DFT results

* monoclinic HfO2 (P21/c), Nb on Hf's site next to Sc on Hf's site, charge -1, spin 1/2, about C1 symmetry, nucleus: Sc with 7 O at 2.06 to 2.31 Å, part of the defect, 3.85 Å from the atom with the most spin: r2SCAN on HSE06 geometries (remark: not checked against measurements) nuclear quadrupole coupling constant of ⁴⁵Sc -8.57 MHz
* a free-standing (10-10) film of 6 cation layers cut from wurtzite (P63mc) AlN, 3×2 cell, bare, doped with 1 In for Al per 92 Å² cell, dopants in the second cation layer: LDA on r2SCAN+rVV10 geometries (remark: the same calculation in r2SCAN+rVV10 missed its lab check) segregation energy of indium relative to the middle of the film, negative if favourable -0.109 eV per In
* CH₃CHOH on O-precovered Mo(110) (10.7 O/nm²), surface cell area 1.12 nm²: rev-vdW-DF2 (remark: this method missed its lab check on clean surfaces; the layer has a lower arrangement that the search missed) ΔE_form with CH₄, H₂O and H₂ gases as the energy reference 1.11 eV
* O interstitial near the SiO₂–Si(111) interface, depth 0.7 Å in Si (interface 2), bonded to 2 Si in charge state 0 and to 2 Si in charge state -2: HISS (remark: one site in one model; one charge is only metastable; its rebonding leaves an atom further out short of a bond; its depth differs with its charge; the same calculation in HSE06 missed its lab check) (-1/-2) charge transition level above the Si VBM 1.71 eV